HfW₂O₈ in C2/c, no. 15 / r2SCAN+rVV10 / shear modulus of elasticity: 54 GPa / elastic modulus: 142 GPa
Rb2Hg7S8 in P-3m1 / r2SCAN+rVV10 / average volume per atom: 26.2 Å^3/atom
IrZnGa₂ in P4₂nm, no. 102 / r2SCAN / magnetization M: 0.00 Bohr magnetons per atom
BaSrCu₄O₈ in Cmmm, no. 65, temperature: 300, mass of: Sr, mass: 137.3 / Boltzmann equation in r2SCAN, with Sr's mass set to 137.3 / wave-like tunneling fraction of the lattice thermal conductivity at 300 K from the Boltzmann transport equation in r2SCAN with the mass of one element altered: 3.84 % / r2SCAN BTE 4ph share of heat-carrying phonon scattering at T = 300 K with mass substitution on one element: 10.7 % / phonon mean free path at 50% cumulative lattice thermal conductivity at 300 K (BTE, r2SCAN, one element's mass changed): 13.7 nm / κ_L along a at 300 K (BTE, r2SCAN, one element's mass modified): 26.98 W m⁻¹ K⁻¹ / b-axis lattice thermal conductivity at 300 K (BTE, r2SCAN) with the atomic mass of one element changed: 4.90 W m⁻¹ K⁻¹ / r²SCAN Boltzmann transport lattice thermal conductivity κ_lat along c at 300 K with an artificial mass for one element: 3.30 W m⁻¹ K⁻¹
Ba4Y3AgAl4O15 in P63mc / r2SCAN / ρ: 5.66 g/cm³ / E_compound − E_competing phases: 72 meV atom⁻¹ / cohesive energy per atom: 6.15 eV atom⁻¹
Tl₂AgAuGe₂Te₆ in C2/c, no. 15, (110) surface / r2SCAN (remark: may be polar) / surface formation energy: 0.19 J/m^2
CuHg2AlTe4 in I-42m / r2SCAN / formation energy per atom: -0.31 eV atom⁻¹
Cs₂NaInBi₂ in Ibam, no. 72 / r2SCAN+rVV10 / magnetization M: 0.00 Bohr magnetons per atom